DFT results

formula & symmetry & case & functional & remark & result \\
\hline
OH-terminated m-ZrO2(-111) (4.5 bridging OH nm⁻²) & - & C atom (bonded to O and 2 C, and to O of the surface) of intact adsorbed acetone, coverage 0.75 × 10¹⁴ cm⁻² & PBEsol ΔSCF on r2SCAN+rVV10 geometries & not checked against measurements; a bond of the surface opens & core-level C 1s binding-energy shift (relative to C bonded to O and 2 C in gaseous acetone) -1.25 eV \\
clean surface of Al2O3 in the amorphous phase & - & C atom (in C2H5; bonded to 2 H and C, and to Al of the surface) of reacted ZnEt2 (split into C2H5Zn (on O) and C2H5 (on Al)), coverage 0.90 × 10¹⁴ cm⁻² & PBEsol ΔSCF on r2SCAN+rVV10 geometries & not checked against measurements; one small patch, and a learned potential made the glass; other products may be lower & core-level C 1s binding-energy shift (relative to C bonded to 2 H, C and Zn in gaseous ZnEt2) -0.56 eV \\
clean GaN(10-10) & - & C atom (bonded to 2 O, and to N of the surface) of intact adsorbed CO2, coverage 1.01 × 10¹⁴ cm⁻² & PBEsol ΔSCF on r2SCAN+rVV10 geometries & not checked against measurements; less sure, as electrons probably drifted into a level that the hole pulls down & core-level C 1s binding-energy shift (relative to C bonded to 2 O in gaseous CO2) -3.80 eV \\
OH-terminated α-cristobalite SiO2(101) bearing 4.9 single Si–OH groups per square nanometer & - & C atom (in a molecule with no bond to the surface; bonded to 3 C and Ir) of intact adsorbed (1,5-cyclooctadiene)(ethylcyclopentadienyl)iridium, coverage 0.61 × 10¹⁴ cm⁻² & HSE06 ΔSCF on r2SCAN+rVV10 geometries & not checked against measurements & core-level C 1s binding-energy shift (relative to C bonded to 3 C and Ir in gaseous Ir(EtCp)(cod)) 0.22 eV \\
adsorbate-free Cu(111) & - & C atom (bonded to 3 H and O; one of 4 alike) of intact adsorbed Ge(OMe)4, coverage 1.14 × 10¹⁴ cm⁻² & RPBE ΔSCF on r2SCAN+rVV10 geometries & not checked against measurements; at best metastable, as a reacted form is lower; the hole is probably overscreened in this small cell; a charge-transfer final state, so the main line may lie higher & core-level C 1s binding-energy shift (relative to C bonded to 3 H and O in gaseous Ge(OMe)4, after adding the adsorbate-free surface's work function) -1.25 eV \\
clean, distorted cubic TaN(100) surface & - & C atom (bonded to 2 H, C and Ga; one of 2 alike) of intact adsorbed GaEt3, coverage 0.65 × 10¹⁴ cm⁻² & PBEsol ΔSCF on r2SCAN+rVV10 geometries & not checked against measurements; the thin slab distorts; the surface is metastable, as it has a lower form; the slab is probably too thin, so it may be 0.4 eV off; the hole is probably overscreened in this small cell & core-level C 1s binding-energy shift (relative to C bonded to 2 H, C and Ga in gaseous GaEt3, after adding the adsorbate-free surface's work function) -1.41 eV \\
bare diamond(100), with symmetric dimers (2×1) & - & C atom (in CH3; bonded to 3 H, and to C of the surface) of reacted AlMe2Cl (split into CH2AlCl (on C), CH3 (on C) and H (on C)), coverage 0.99 per nm² & PBEsol ΔSCF on r2SCAN+rVV10 geometries & not checked against measurements; other products may be lower & core-level C 1s binding-energy shift (relative to C bonded to 3 H and Al in gaseous AlMe2Cl) 0.34 eV \\
amorphous HfO2 with 6.7 F per nm² & - & C atom (bonded to 3 H and C; one of 2 alike) of intact adsorbed acetylacetone (enol), coverage 0.84 per nm² & r2SCAN ΔSCF on r2SCAN+rVV10 geometries & not checked against measurements; one small patch, and a learned potential made the glass; the surface is metastable, as it has a lower form & core-level C 1s binding-energy shift (relative to C bonded to 3 H and C in gaseous Hacac, a mean over 2 such atoms) 0.46 eV; initial-state part of the C 1s shift (relative to C bonded to 3 H and C in gaseous Hacac, a mean over 2 such atoms) 1.47 eV; final-state (screening) part of the C 1s shift (relative to C bonded to 3 H and C in gaseous Hacac, a mean over 2 such atoms) -1.01 eV \\
4H-SiC & P63mc & C on Si's site next to vanadium (V, which isn't a vacancy) on Si's site, 4H polytype, charge +1, on the Si site with 4 C at 1.88 to 1.89 Å and the Si site with 4 C at 1.89 to 1.90 Å, atom: C with 4 C at 1.66 to 1.67 Å, part of the defect & HSE06 ΔSCF on r2SCAN geometries & such values missed their lab check & core-level C 1s binding-energy shift (relative to the mean over C's sites in the perfect crystal) 3.89 eV \\
bare W(110) & - & C atom (in C4H10AlO; bonded to 3 H and C; one of 2 alike) of the adsorbed product of the step AlMe2(OiPr) → AlMe(OiPr)* + Me*, coverage 0.88 per nm² & PBEsol ΔSCF on r2SCAN+rVV10 geometries & not checked against measurements; the product may have lower forms & core-level C 1s binding-energy shift (relative to C bonded to 3 H and C in gaseous AlMe2(OiPr), after adding the adsorbate-free surface's work function) -0.47 eV \\
adsorbate-free Rh(111) & - & C atom (bonded to H, 2 C and Ru; one of 4 alike) of intact adsorbed Ru(EtCp)2, coverage 1.01 × 10¹⁴ cm⁻² & RPBE ΔSCF on r2SCAN+rVV10 geometries & not checked against measurements; partly dissociated, with a bond stretched by over 18% & core-level C 1s binding-energy shift (relative to C bonded to H, 2 C and Ru in gaseous Ru(EtCp)2, a mean over 4 such atoms, after adding the adsorbate-free surface's work function) -0.14 eV \\
Si(100)-(2×1), with one H on each dimer atom & - & C atom (in C7H7O; bonded to H and 2 C; one of 5 alike) of reacted benzaldehyde (turned into C7H7O (with H from the slab, on Si)), coverage 0.85 per nm² & r2SCAN ΔSCF on r2SCAN+rVV10 geometries & not checked against measurements; other products may be lower & core-level C 1s binding-energy shift (relative to C bonded to H and 2 C in gaseous benzaldehyde, a mean over 5 such atoms) -1.64 eV; initial-state part of the C 1s shift (relative to C bonded to H and 2 C in gaseous benzaldehyde, a mean over 5 such atoms) -0.32 eV; final-state (screening) part of the C 1s shift (relative to C bonded to H and 2 C in gaseous benzaldehyde, a mean over 5 such atoms) -1.32 eV \\
bare Mo(110) & - & C atom (bonded to 3 H and N; one of 4 alike) of intact adsorbed Zr(NEtMe)4, coverage 0.65 per nm² & r2SCAN ΔSCF on r2SCAN+rVV10 geometries & not checked against measurements & core-level C 1s binding-energy shift (relative to C bonded to 3 H and N in gaseous Zr(NEtMe)4, a mean over 4 such atoms, after adding the adsorbate-free surface's work function) -0.55 eV; initial-state part of the C 1s shift (relative to C bonded to 3 H and N in gaseous Zr(NEtMe)4, a mean over 4 such atoms, after adding the adsorbate-free surface's work function) 1.77 eV; final-state (screening) part of the C 1s shift (relative to C bonded to 3 H and N in gaseous Zr(NEtMe)4, a mean over 4 such atoms, after adding the adsorbate-free surface's work function) -2.32 eV \\
SiO2 (nitrided) on SiC (4H polytype, polar planes) & - & C atom (bonded to 3 Si at 1.80 to 1.82 Å; 1.9 Å from the defect's centre; 3.4 Å into the 4H-SiC from the interface at the C face (000-1) of 4H-SiC) at interstitial H (charge -1; 2.1 Å into the 4H-SiC from the interface at the C face (000-1) of 4H-SiC) in a stack & HSE06 ΔSCF & atoms' shifts narrowly missed their lab check; one small model of the interface & core-level C 1s binding-energy shift (relative to the same atom without the defect) -2.04 eV \\
Ru(0001) slab with H adatoms in threefold fcc sites at full monolayer coverage & - & C atom (in a molecule with no bond to the surface; bonded to 3 H and N; one of 2 alike) of intact adsorbed SiMe3(NMe2), coverage 0.99 × 10¹⁴ cm⁻² & PBEsol ΔSCF on r2SCAN+rVV10 geometries & not checked against measurements & core-level C 1s binding-energy shift (relative to C bonded to 3 H and N in gaseous SiMe3(NMe2), after adding the adsorbate-free surface's work function) -1.11 eV \\
clean AlN(10-10) & - & C atom (bonded to 2 H and 2 C; one of 2 alike) of intact adsorbed Ru(EtCp)2, coverage 0.59 × 10¹⁴ cm⁻² & HSE06 ΔSCF on r2SCAN+rVV10 geometries & not checked against measurements; partly dissociated, with a bond stretched by over 18% & core-level C 1s binding-energy shift (relative to C bonded to 2 H and 2 C in gaseous Ru(EtCp)2) -0.19 eV \\
adsorbate-free Pd(111) & - & C atom (in C6H18N3Si; bonded to 3 H and N; 3.3 Å above the adsorbate-free surface's top heavy atom) of reacted SiH(NMe2)3 (split into C6H18N3Si (on Pd) and H (on Pd)), coverage 0.95 × 10¹⁴ cm⁻² & PBEsol ΔSCF on r2SCAN+rVV10 geometries & not checked against measurements; other products may be lower & core-level C 1s binding-energy shift (relative to C bonded to 3 H and N in gaseous SiH(NMe2)3, after adding the adsorbate-free surface's work function) -0.58 eV \\
Si0.5Ge0.5(100) with Si–OH and Ge–H on every dimer, alternating sides along the dimer row & - & C atom (in C6H18HfN3; bonded to 3 H and N; one of 6 alike) of the adsorbed product of the step O-H* + Hf(NMe2)4 → O-Hf(NMe2)3* + HNMe2, coverage 0.82 × 10¹⁴ cm⁻² & HSE06 ΔSCF on r2SCAN+rVV10 geometries & not checked against measurements; one random arrangement of the alloy; the product may have lower forms & core-level C 1s binding-energy shift (relative to C bonded to 3 H and N in gaseous Hf(NMe2)4, a mean over 8 such atoms) -0.58 eV \\
hydroxylated wurtzite ZnO(0001), with 5.6 bridging OH per nm² & - & C atom (bonded to 3 H and Si; one of 2 alike) of intact adsorbed SiMe2(NMe2)2, coverage 0.92 per nm² & HSE06 ΔSCF on r2SCAN+rVV10 geometries & not checked against measurements; the slab has an unscreened polarization field; a bond of the surface opens & core-level C 1s binding-energy shift (relative to C bonded to 3 H and Si in gaseous SiMe2(NMe2)2) -2.66 eV \\
adsorbate-free Ir(111) & - & C atom (bonded to 3 H and C; one of 2 alike) of intact adsorbed iPrOH, coverage 0.98 × 10¹⁴ cm⁻² & PBEsol ΔSCF on r2SCAN+rVV10 geometries & not checked against measurements & core-level C 1s binding-energy shift (relative to C bonded to 3 H and C in gaseous iPrOH, a mean over 2 such atoms, after adding the adsorbate-free surface's work function) -0.76 eV \\
(0001) face of hexagonal-phase La2O3 after hydroxylation, with OH at an areal density of 10.0 nm⁻² & - & C atom (in C9H24HfN3; bonded to 3 H and C; one of 3 alike) of the adsorbed product of the step O-H* + Hf(NEtMe)4 → O-Hf(NEtMe)3* + HNEtMe, coverage 0.83 × 10¹⁴ cm⁻² & r2SCAN ΔSCF on r2SCAN+rVV10 geometries & not checked against measurements; one of several forms of this termination; the surface is metastable, as it has a lower form; the product may have lower forms; a little less sure, as it converged slowly & core-level C 1s binding-energy shift (relative to C bonded to 3 H and C in gaseous Hf(NEtMe)4) -1.25 eV; final-state (screening) part of the C 1s shift (relative to C bonded to 3 H and C in gaseous Hf(NEtMe)4) -0.80 eV \\
adsorbate-free Pt(111) & - & C atom (in C5MoO5; bonded to O, and to 3 Pt of the surface) of reacted Mo(CO)6 (split into C5MoO5 (on Pt) and CO (on Pt)), coverage 0.94 × 10¹⁴ cm⁻² & PBEsol ΔSCF on r2SCAN+rVV10 geometries & not checked against measurements; other products may be lower & core-level C 1s binding-energy shift (relative to C bonded to O and Mo in gaseous hexacarbonylmolybdenum, after adding the adsorbate-free surface's work function) -1.65 eV \\
adsorbate-free Al(111) & - & C atom (in C5H5Co; bonded to H, 2 C and Co; one of 5 alike) of the adsorbed product of the step Co(C5H5)(CO)* → Co(C5H5)* + CO* (earlier: CoCp(CO)2 dissociates at its bond to CO), coverage 0.91 × 10¹⁴ cm⁻² & r2SCAN ΔSCF on r2SCAN+rVV10 geometries & not checked against measurements; the product may have lower forms & core-level C 1s binding-energy shift (relative to C bonded to H, 2 C and Co in gaseous CoCp(CO)2, after adding the adsorbate-free surface's work function) -2.31 eV; initial-state part of the C 1s shift (relative to C bonded to H, 2 C and Co in gaseous CoCp(CO)2, after adding the adsorbate-free surface's work function) -0.06 eV; final-state (screening) part of the C 1s shift (relative to C bonded to H, 2 C and Co in gaseous CoCp(CO)2, after adding the adsorbate-free surface's work function) -2.25 eV \\
bare (101) surface of anatase TiO2 & - & C atom (in C9H21O3Ti; bonded to H, O and 2 C; C-O 1.41 Å, C-C 1.52 Å) of the adsorbed product of the step Ti(OiPr)4 → Ti(OiPr)3* + OiPr*, coverage 0.86 × 10¹⁴ cm⁻² & HSE06 ΔSCF on r2SCAN+rVV10 geometries & not checked against measurements; the product may have lower forms & core-level C 1s binding-energy shift (relative to C bonded to H, O and 2 C in gaseous Ti(OiPr)4) 0.80 eV \\
a-Si3N4 with 4.3 F/nm² and 4.3 NH/nm² & - & C atom (bonded to 3 H and Ga; one of 3 alike) of intact adsorbed GaMe3, coverage 0.86 × 10¹⁴ cm⁻² & r2SCAN ΔSCF on r2SCAN+rVV10 geometries & not checked against measurements; one small patch, and a learned potential made the glass; the surface is metastable, as it has a lower form & core-level C 1s binding-energy shift (relative to C bonded to 3 H and Ga in gaseous GaMe3) -1.65 eV; initial-state part of the C 1s shift (relative to C bonded to 3 H and Ga in gaseous GaMe3) -0.69 eV; final-state (screening) part of the C 1s shift (relative to C bonded to 3 H and Ga in gaseous GaMe3) -0.96 eV \\
h-BN & P63/mmc & C on B's site next to Mg on B's site, at the measured lattice, charge 0, atom: C with 3 N at 1.30 to 1.41 Å, part of the defect & PBEsol ΔSCF on r2SCAN geometries & such values missed their lab check & core-level C 1s binding-energy shift (relative to C on N's site at charge -1) 8.07 eV \\
clean TiN(100) & - & C atom (bonded to O and Ru, and to Ti of the surface; one of 2 alike) of intact adsorbed RuCpEt(CO)2, coverage 0.86 × 10¹⁴ cm⁻² & r2SCAN ΔSCF on r2SCAN+rVV10 geometries & not checked against measurements & core-level C 1s binding-energy shift (relative to C bonded to O and Ru in gaseous RuCpEt(CO)2, after adding the adsorbate-free surface's work function) -4.57 eV; initial-state part of the C 1s shift (relative to C bonded to O and Ru in gaseous RuCpEt(CO)2, after adding the adsorbate-free surface's work function) -1.31 eV; final-state (screening) part of the C 1s shift (relative to C bonded to O and Ru in gaseous RuCpEt(CO)2, after adding the adsorbate-free surface's work function) -3.26 eV \\
clean (010)-oriented NiSi surface (Pnma convention, b shorter than a and c) & - & C atom (bonded to 3 H and N; one of 4 alike) of intact adsorbed Zr(NEtMe)4, coverage 0.44 × 10¹⁴ cm⁻² & r2SCAN ΔSCF on r2SCAN+rVV10 geometries & not checked against measurements; the thin slab distorts; the surface is metastable, as it has a lower form; partly dissociated, with a bond stretched by over 18% & core-level C 1s binding-energy shift (relative to C bonded to 3 H and N in gaseous Zr(NEtMe)4, a mean over 4 such atoms, after adding the adsorbate-free surface's work function) -0.74 eV; initial-state part of the C 1s shift (relative to C bonded to 3 H and N in gaseous Zr(NEtMe)4, a mean over 4 such atoms, after adding the adsorbate-free surface's work function) 1.32 eV; final-state (screening) part of the C 1s shift (relative to C bonded to 3 H and N in gaseous Zr(NEtMe)4, a mean over 4 such atoms, after adding the adsorbate-free surface's work function) -2.06 eV \\